Simulation summary

At the BEEF-vdW level, Ta₃W₃Li₄ in #38 (remark: doubtful: the cell and its end members may not have kept one structure) shows an excess enthalpy over a mechanical mixture of I4/mmm Ta₃Li₂ and I4/mmm W₃Li₂ of 39.19 meV atom⁻¹. According to DFT (LDA), TaW₅Li₄ in #65 (remark: doubtful: the cell and its end members may not have kept one structure) has an excess enthalpy over a mechanical mixture of I4/mmm Ta₃Li₂ and I4/mmm W₃Li₂ of 28.03 meV atom⁻¹.